{"formula": "PbSiS4", "sg": "P-4m2", "xc": "PBE+D3(BJ)", "softest optical mode frequency at q = 0 (negative if unstable) [cm-1]": 29.60}
{"formula": "rock-salt ScBi", "sg": "Fm-3m", "xc": "PBEsol", "volume [A^3/atom]": 26}
{"formula": "bismuth antimonate (BiSbO4)", "sg": "P-4m2", "case": "under 4 GPa pressure", "xc": "PBE", "lattice parameter a [Å]": 3.652, "cell parameter along the c axis [Å]": 5.772, "crystallographic density Dx [g cm⁻³]": 8.513, "average distance from each atom to its closest neighbor [Å]": 2.172, "shortest Sb–neighbor distance in the first coordination shell [Å]": 2.069, "longest center-to-vertex distance in the Sb coordination polyhedron [Å]": 2.069}
{"formula": "Ti2Ni2GeSi", "sg": "P21/m", "case": "(010) in-plane biaxial strain of +1%", "xc": "r2SCAN", "E(ε) − E(0) [meV atom⁻¹]": 2.266, "mean in-plane stress σ∥ (positive = tensile) [GPa]": 2.759}
{"formula": "PdNi9Al2", "sg": "P4/mmm", "case": "(001) in-plane biaxial strain of -3%, no out-of-plane cell relaxation", "xc": "LDA", "calculated energy gap [eV]": 0.0}
{"formula": "Fe2PtNi", "sg": "P2/m", "case": "+1.5% [010] uniaxial strain", "xc": "LDA", "density of states within about 0.2 eV of the Fermi energy [states/eV per atom]": 0.980, "electron spin polarization in an energy window around EF [%]": -47.44, "highest spin magnetic moment among all atomic sites [μ_B]": 2.760}
{"formula": "LuNbC2", "sg": "R-3m", "xc": "PET-OMat-S (machine-learned potential)", "elastic constant C44 [GPa]": 167.8, "polycrystalline Poisson's ratio ν (Hill average)": 0.206, "aggregate compressional wave velocity VP [km/s]": 6.568, "aggregate shear-wave velocity VS [km/s]": 3.996, "Debye temperature from elastic wave velocities [K]": 562.9}
{"formula": "C15 ZrV2", "sg": "Fd-3m", "case": "(001) in-plane biaxial strain of -2.4%", "xc": "MACE-MPA-0 (machine-learned potential)", "E(ε) − E(0) [meV atom⁻¹]": 7.121, "mean in-plane stress σ∥ (positive = tensile) [GPa]": -3.131}
{"formula": "MgZnO2", "sg": "P4/mmm", "case": "+1% [100] uniaxial strain", "xc": "LDA", "remark": "doubtful", "directional harmonic mean hole mass ⟨1/mh*⟩⁻¹ [m_0]": 0.733}
{"formula": "CsLuZr2O6", "sg": "Amm2", "case": "under 1.5 GPa pressure", "xc": "PBEsol+U", "calculated energy gap [eV]": 3.5}
{"formula": "Sc4YN5", "sg": "I4/mmm", "case": "+0.5% [001] uniaxial strain", "xc": "PBE", "volume [A^3/atom]": 12}
{"formula": "Bi2RuFeO6", "sg": "R3", "case": "+1.5% [0001] uniaxial strain", "xc": "r2SCAN", "density of states within about 0.2 eV of the Fermi energy [states/eV per atom]": 0.502, "electron spin polarization in an energy window around EF [%]": 61.71, "highest spin magnetic moment among all atomic sites [μ_B]": 3.963}
{"formula": "TmFe2Co4Sn6", "sg": "Immm", "xc": "PBE", "ΔHf [eV per atom]": -0.1}
{"formula": "Rb2InCuCl6", "sg": "Fm-3m", "case": "(001) in-plane biaxial strain of -1.2%", "xc": "vdW-DF-C09", "density of states within about 0.2 eV of the Fermi energy [states/eV per atom]": 0.095}
{"formula": "epsilon-Ti2N", "sg": "P42/mnm", "xc": "MACE-MPA-0 (machine-learned potential)", "VRH shear modulus G [GPa]": 113.9, "polycrystalline Young's modulus (Hill) [GPa]": 288.6, "elastic constant C11 [GPa]": 303.8, "elastic constant C12 [GPa]": 154.8, "elastic constant C13 [GPa]": 128.5, "elastic constant C33 [GPa]": 436.9}
{"formula": "CaZrPd4P4", "sg": "C2/m", "xc": "r2SCAN", "shortest Ca–neighbor distance in the first coordination shell [Å]": 3.088, "longest center-to-vertex distance in the Ca coordination polyhedron [Å]": 3.218}